r2SCAN ΔSCF on r2SCAN+rVV10 geometries gives a C atom (bonded to 3 H and C; one of 2 alike) of intact adsorbed AlMe2(OiPr) on bare α-quartz SiO2(0001), closed by siloxane bridges (coverage 0.70 per nm²) (remark: not checked against measurements) a chemical shift of the C 1s binding energy against C with 3 H and one C as neighbours in the free AlMe2(OiPr) molecule of 0.27 eV, an initial-state part of the C 1s shift (relative to C bonded to 3 H and C in gaseous AlMe2(OiPr)) of 0.93 eV and a final-state relaxation contribution to the C 1s core-level shift, referenced to C bonded to 3 H and C in the free AlMe2(OiPr) molecule of -0.66 eV.

PBEsol ΔSCF on r2SCAN+rVV10 geometries gives a C atom (in C5H7O2; bonded to H and 2 C) of reacted acetylacetone (enol) (split into C5H7O2 (on Si) and H (on N)) on bare β-Si3N4(10-10) (coverage 0.76 per nm²) (remark: not checked against measurements; other products may be lower; less sure, as electrons probably drifted into a level that the hole pulls down) a C 1s core-level shift (CLS) referenced to the C with H and 2 C as bonded neighbors in an isolated Hacac molecule of 0.29 eV.

PBEsol ΔSCF on HSE06 geometries predicts that a C atom (bonded to 1 H at 1.09 Å and 3 Si at 1.86 to 1.90 Å; bonded to the added H; 2.2 Å into the 4H-SiC from the interface) at a Si vacancy with added 2 H (charge 0; 2.1 Å into the 4H-SiC from the interface) in a stack of 4H-SiC(11-20) with an overlayer of SiO2 (remark: atoms' shifts narrowly missed their lab check; one small model of the interface) has a C 1s core-level shift (CLS) referenced to the average binding energy inside the 4H-SiC with the defect absent of -0.04 eV, a C 1s initial-state shift with respect to the average binding energy in the interior of the 4H-SiC without the defect of -0.31 eV and a screening term in ΔE_B(C 1s), with the mean line inside the defect-free 4H-SiC taken as zero of 0.27 eV.

r2SCAN ΔSCF on r2SCAN+rVV10 geometries gives a C atom (bonded to 3 H and F) of intact adsorbed CH3F on clean (100)-oriented TiN surface (at a coverage of 0.86/nm²) (remark: not checked against measurements; the hole is probably overscreened in this small cell) a C 1s CLS (reference: C bonded to 3 H and F in CH3F gas, WF of the adsorbate-free surface added) of -2.67 eV and a final-state (screening) part of the C 1s shift (relative to C bonded to 3 H and F in gaseous CH3F, after adding the adsorbate-free surface's work function) of -3.32 eV.